Computed values

Q: What does r2SCAN+SOC give for the tetragonal Ta2WTiC4 (100) surface in I-4m2 (4.4 Å slab) (remark: doubtful)?
A: The near-Fermi-level density of states (DOS, window half-width ≈ 0.2 eV) is 0.342 states/eV per atom.